wurtzite GaN co-doped with Zn (16.7% of cation sites) and Zr (16.7% of cation sites), (0001) film at 0% biaxial strain, one quasi-random Ga32Zn8Zr8N48 cell, single domain
functional: PBEsol
remark: not checked against measurements
piezoelectric constant e33: 1.82 C/m²
piezoelectric constant e31: -0.53 C/m²
piezoelectric constant e15: -0.28 C/m²
piezoelectric constant e31,f of a clamped film: -1.33 C/m²

wurtzite ZnO with lanthanum substituted on 8.33% of cation sites and a compensating cation-vacancy concentration of 4.17% of cation sites, stress-free, one quasi-random Zn42La4O48 cell, single domain
functional: LDA
remark: not checked against measurements
piezoelectric constant e33: 1.30 C/m²
piezoelectric constant e31: -0.48 C/m²
piezoelectric constant e15: -0.32 C/m²
piezoelectric constant e31,f of a clamped film: -1.12 C/m²